DFT results

Sn5S6 in C2/m, (001) surface / r2SCAN / surface energy σ 0.2 J m⁻²
tetragonal TiHg intermetallic in #123, (2 1 1) slab / r2SCAN / surface energy σ 1.4 J m⁻²
Sr2MgH6 in P-3m1, (0001) surface / r2SCAN / surface energy σ 0.5 J m⁻²
monoclinic NbNi15Sb4 (niobium nickel antimonide) in #12, (1 0 0) slab, spin-unpolarized / r2SCAN / surface energy σ 1.2 J m⁻²
MgSnO3 in Pm-3m, (100) surface / r2SCAN (remark: perhaps lowered by a distortion) / surface energy σ 0.7 J m⁻²
tetragonal Ag2BGaSe4 in #82, (1 2 1) slab / r2SCAN / surface energy σ 0.4 J m⁻²